Calculated properties

CaCu2GeSi [I4mm] by MACE-MPA-0 (machine-learned potential) => V/N 17.2 Å³ per atom
Zr2N2Se [P63/mmc], -0.5% biaxial strain in the (0001) plane by AM05 => energy relative to the unstrained structure 0.861 meV per atom, average of the two in-plane principal stresses (tension taken as positive) -1.702 GPa
Sr2Si3GeO10 [P-1] by MACE-MPA-0 (machine-learned potential) => V/N 11.4 Å³ per atom
Te4Sb3AsI4 [Cm] by r2SCAN+D3(BJ) => calculated density 5.545 g/cm3, mean NN distance 2.930 angstrom, a-axis lattice constant 13.93 angstrom, b lattice parameter 8.452 angstrom, lattice constant c 10.06 angstrom, conventional unit-cell parameter β 132.5 °